DFT results

Compound & Symmetry & Case & Theory & Remark & Result \\
\hline
intermetallic NbWAgCu & Pmm2, #25 & - & HSE06 hybrid DFT & - & mean density of states in a window of roughly ±0.2 eV centred on EF 0.502 states/eV per atom; mean Fermi speed 5.327 10⁵ m/s \\
intermetallic WCo & Pm-3m, #221 & - & MGGAC & not the ground state & mean density of states in a window of roughly ±0.2 eV centred on EF 0.637 states/eV per atom; mean Fermi speed 5.056 10⁵ m/s; spin polarization ratio near the Fermi energy 14.82 %; largest atomic spin magnetic moment 1.872 μ_B \\
V6C3O & R3, #146 & - & SCAN & - & mean density of states in a window of roughly ±0.2 eV centred on EF 0.482 states/eV per atom \\
tin zinc sulfide (Sn3ZnS4) & R-3m, #166 & - & TM & - & mean density of states in a window of roughly ±0.2 eV centred on EF 0.068 states/eV per atom \\
intermetallic Co3Pt2Al3 & R-3m, #166 & using the Co3Pt2Ni3 cell parameters & HSE06 hybrid DFT & - & mean density of states in a window of roughly ±0.2 eV centred on EF 0.355 states/eV per atom; spin polarization ratio near the Fermi energy -29.61 %; largest atomic spin magnetic moment 2.100 μ_B \\
Rh & Fm-3m & -2% biaxial strain in the (110) plane & HISS & - & mean density of states in a window of roughly ±0.2 eV centred on EF 0.721 states/eV per atom; mean Fermi speed 9.034 10⁵ m/s; elastic strain energy 20.77 meV per atom; average in-plane stress (tensile positive) -12.88 GPa \\
niobium vanadium boride (NbVB6) & Cm, #8 & using the MnVB6 cell parameters & DFT-LDA & - & mean density of states in a window of roughly ±0.2 eV centred on EF 0.148 states/eV per atom \\
intermetallic Ir3AgCu4 & Pmm2, #25 & - & SG4 & - & mean density of states in a window of roughly ±0.2 eV centred on EF 0.906 states/eV per atom \\
intermetallic Ru3PtNiAl5 & P4mm, #99 & - & GGA-PBEsol & - & mean density of states in a window of roughly ±0.2 eV centred on EF 0.434 states/eV per atom; GH 102.3 GPa; Young's modulus E in the Hill approximation 263.3 GPa; c11 303.3 GPa; c12 170.6 GPa; c13 137.5 GPa \\
potassium lead tantalum oxide (KPbTa2O6) & Fm-3m, #225 & -2% uniaxial deformation along [110] & WC & - & mean density of states in a window of roughly ±0.2 eV centred on EF 0.238 states/eV per atom \\
scandium titanium oxide (Sc3TiO) & Pm-3m, #221 & - & DFT-LDA & not the ground state & mean density of states in a window of roughly ±0.2 eV centred on EF 1.542 states/eV per atom \\
Zn3Sb2 & C2/m & +1.2% biaxial strain in the (010) plane & r2SCAN meta-GGA & doubtful: the average over energy may be far from the value at the Fermi level itself, and can even change the other way & mean density of states in a window of roughly ±0.2 eV centred on EF 0.023 states/eV per atom \\